Simulation summary

[PBEsol ΔSCF on r²SCAN+rVV10 geometries] bare, unpassivated (110) GaAs, surface Ga atom (bonded to 3 As, and to O of the adsorbate; 0.4 Å below the adsorbate-free surface's top heavy atom) beside intact adsorbed RuO4, adsorbed at an areal density of 0.74/nm² (remark: its lab check passed, but had no case like this; partly dissociated, with a bond stretched by over 18%; its calibration, in a metal, may not carry over; a bond of the surface opens): BE(Ga 2p3/2) relative to E_vac of the surface prior to adsorption (single-line experimental calibration) = 1121.29 eV
[PW6B95-D3(BJ)//ωB97X-D3(BJ)] gas-phase reaction HfCl4 + SiH3OSiOSiH3 → Hf(SiCl(OSiH3)2)Cl3, second reactant: a molecular model of a twofold Si, which is a silylene; surface modeled: silica (remark: not checked against measurements; the new group bends back onto the metal, which a surface may not allow): Δ_rH(298 K) = -51.1 kJ mol⁻¹